First-principles data

Formula & Symmetry & System & Theory & Remark & Result & expt. \\
\hline
YLuV2O8 & I-4 & - & DFT-PBE & - & one-third of the trace of the high-frequency dielectric tensor 5.062; directionally averaged long-wavelength refractive index 2.250; n_e − n_o -0.116 & - \\
SnO2 & P3221 & - & DFT-PBEsol & - & density ρ 5.071 g/cm3; average nearest-neighbour interatomic distance 1.957 Å; a 5.228 Å; c lattice constant 6.256 Å; mean separation ⟨d⟩ between tin and its 4 closest neighbors 1.963 Å & SnO2 (tetragonal, P42/mnm): density = 7 g/cm³ \\
SnGeBi4Te8 & Cm & - & r2SCAN+D3(BJ) & - & formation energy from the elements -0.2 eV/atom & - \\
Mg6TeSeO12 & R-3 & - & MACE-MPA-0 (machine-learned potential) & - & elastic stiffness constant C44 74.62 GPa; Γ-point frequency of the computational cell's topmost phonon branch 748.5 1/cm; ΔE_mix vs. R-3 Mg3TeO6 and R-3 Mg3SeO6 7.159 meV atom⁻¹; Poisson's ratio (Hill) 0.271; longitudinal wave speed c_L in a polycrystal 7.424 km/s; transverse sound velocity v_t of the polycrystalline aggregate 4.162 km/s & - \\
SnGeSi2O8 & P1 & - & DFT-PBE & - & ΔE_mix vs. C2 GeSiO4 and C2 SnSiO4 -0.109 meV atom⁻¹ & - \\
AlB3P4 & P-43m & - & DFT-PBE & - & density ρ 2.729 g/cm3; average nearest-neighbour interatomic distance 2.063 Å; a 4.814 Å; mean separation ⟨d⟩ between aluminum and its 4 closest neighbors 2.238 Å; mean separation ⟨d⟩ between boron and its 4 closest neighbors 2.038 Å & - \\
HfZrTiN3 & I4mm & - & DFT (LDA) & - & density of electronic states g(E) within roughly 0.4 eV on either side of the Fermi level 0.362 states/eV per atom & - \\
SnGeSe4 & P2/m & sheet, 2 layers & PBE+D3(BJ) & - & cleaving energy 0.4 J/m2 & - \\
Au2Cu & P-3m1 & - & EAM (force field) & - & average volume per atom 15 A^3/atom & - \\
InGa3Al2N6 & Pm & neutral V_Ga (site 1 of 3), supercell size: 24 atoms & DFT-r2SCAN & doubtful: two programs disagree under PBEsol & net μ_spin per cell 3 Bohr magnetons & - \\
NbWReS6 & Cm & two-dimensional structure, thickness of 2 layers & rev-vdW-DF2 & - & calculated band gap 0.9 eV & - \\
TaTiS2Se2 & C2/m & sheet, 1 layer & PBE+D3(BJ) & - & calculated band gap 0.0 eV & - \\